Calculations on orthorhombic Sm12ScPd11AgSn11 (space group #38) (compare: mixture) with BEEF-vdW yield a DFT formation energy E_form (BEEF-vdW) of -0.830 eV/atom, a BEEF-vdW ensemble standard deviation of the formation energy of 0.103 eV/atom, an ensemble spread of the energy of decomposition into competing phases of 7 meV/atom and a proportion of ensemble members predicting it to be more stable than the competing-phase mixture of 6 %.
With BEEF-vdW, we obtain for tetragonal CdSn4Te5 (space group #87) (compare: mixture) a DFT formation energy E_form (BEEF-vdW) of -0.290 eV/atom, a BEEF-vdW ensemble standard deviation of the formation energy of 0.051 eV/atom, an ensemble spread of the energy of decomposition into competing phases of 10 meV/atom and a proportion of ensemble members predicting it to be more stable than the competing-phase mixture of 0.00 %.
With BEEF-vdW, we obtain for triclinic Zn8GaGe7N16 (space group #1) (compare: mixture) a DFT formation energy E_form (BEEF-vdW) of -0.090 eV/atom, a BEEF-vdW ensemble standard deviation of the formation energy of 0.123 eV/atom, an ensemble spread of the energy of decomposition into competing phases of 7 meV/atom and a proportion of ensemble members predicting it to be more stable than the competing-phase mixture of 0.00 %.
With BEEF-vdW, we obtain for hexagonal W7Re2B4C7 (space group #187) (compare: mixture) a DFT formation energy E_form (BEEF-vdW) of -0.167 eV/atom, a BEEF-vdW ensemble standard deviation of the formation energy of 0.121 eV/atom, an ensemble spread of the energy of decomposition into competing phases of 3 meV/atom and a proportion of ensemble members predicting it to be more stable than the competing-phase mixture of 0.00 %.
Calculations on cubic Ca3Pd12Ag (space group #229) (compare: mixture) with BEEF-vdW yield a DFT formation energy E_form (BEEF-vdW) of -0.408 eV/atom, a BEEF-vdW ensemble standard deviation of the formation energy of 0.117 eV/atom, an ensemble spread of the energy of decomposition into competing phases of 62 meV/atom and a proportion of ensemble members predicting it to be more stable than the competing-phase mixture of 36 %.
Calculations on tetragonal HfZrBeGe3Se (space group #129) (compare: mixture) with BEEF-vdW yield a DFT formation energy E_form (BEEF-vdW) of -0.594 eV/atom, a BEEF-vdW ensemble standard deviation of the formation energy of 0.131 eV/atom, an ensemble spread of the energy of decomposition into competing phases of 33 meV/atom and a proportion of ensemble members predicting it to be more stable than the competing-phase mixture of 9 %.
Calculations on monoclinic La7O7(O2)4 (space group #8) (compare: mixture) with BEEF-vdW yield a DFT formation energy E_form (BEEF-vdW) of -2.776 eV/atom, a BEEF-vdW ensemble standard deviation of the formation energy of 0.263 eV/atom, an ensemble spread of the energy of decomposition into competing phases of 7 meV/atom and a proportion of ensemble members predicting it to be more stable than the competing-phase mixture of 0.00 %.
Calculations on tetragonal TiTa4Si2Sb (space group #140) (compare: mixture) with BEEF-vdW yield a DFT formation energy E_form (BEEF-vdW) of -0.464 eV/atom, a BEEF-vdW ensemble standard deviation of the formation energy of 0.175 eV/atom, an ensemble spread of the energy of decomposition into competing phases of 45 meV/atom and a proportion of ensemble members predicting it to be more stable than the competing-phase mixture of 10 %.
Calculations on cubic PdCuBe4 (space group #216) (compare: mixture) with BEEF-vdW yield a DFT formation energy E_form (BEEF-vdW) of -0.265 eV/atom, a BEEF-vdW ensemble standard deviation of the formation energy of 0.051 eV/atom, an ensemble spread of the energy of decomposition into competing phases of 10 meV/atom and a proportion of ensemble members predicting it to be more stable than the competing-phase mixture of 82 %.
Calculations on Hf6IrGa2 (space group P-62m) (compare: mixture) with BEEF-vdW yield a DFT formation energy E_form (BEEF-vdW) of -0.461 eV/atom, a BEEF-vdW ensemble standard deviation of the formation energy of 0.063 eV/atom, an ensemble spread of the energy of decomposition into competing phases of 12 meV/atom and a proportion of ensemble members predicting it to be more stable than the competing-phase mixture of 3 %.
With BEEF-vdW, we obtain for MgGaAlO4 (space group Imma) (compare: structure) a DFT formation energy E_form (BEEF-vdW) of -2.546 eV/atom, a BEEF-vdW ensemble standard deviation of the formation energy of 0.295 eV/atom, an uncertainty in the energy above the trial's reported lower-energy polymorph of 22 meV/atom and an ensemble probability of being more stable than the lower-energy structure reported in its trial of 6 %.
Calculations on orthorhombic Ni11Ge3Si3 (space group #31) (compare: mixture) with BEEF-vdW yield a DFT formation energy E_form (BEEF-vdW) of -0.370 eV/atom, a BEEF-vdW ensemble standard deviation of the formation energy of 0.113 eV/atom, an ensemble spread of the energy of decomposition into competing phases of 6 meV/atom and a proportion of ensemble members predicting it to be more stable than the competing-phase mixture of 0.00 %.